* YInB2O6 (R-3): evGW0 from r2SCAN minimum direct band gap (evGW0) 7.52 eV
* AuKSe2 (P4/mbm): evGW0 from r2SCAN minimum direct band gap (evGW0) 2.32 eV
* 8H-silicon carbide: evGW0 from r2SCAN minimum direct band gap (evGW0) 4.31 eV [measured: SiC (3C, F-43m): smallest direct gap 6.0 eV (298 K)]
* InAlB2O6 (R-3): evGW0 from r2SCAN minimum direct band gap (evGW0) 7.48 eV
* WCs4S5 (P2_1): evGW0 from r2SCAN minimum direct band gap (evGW0) 2.56 eV